First-principles data

When Hf₅Si₃ (space group P6₃/mcm) is calculated with PBE, the DOS near EF (about ±0.4 eV) is 0.456 states/eV per atom.